Calculated properties

Calculations on the Cr-Pt-Ag compound CrPt₉Ag₂ [P4/mmm] (spins ferromagnetic) with HSE03 yield a calculated bandgap of 0.00 eV. With GGA-PBEsol, we obtain for the Ni-Au-Cu-In compound Ni₃AuCu₂In₂ [Amm2] a calculated bandgap of 0.00 eV.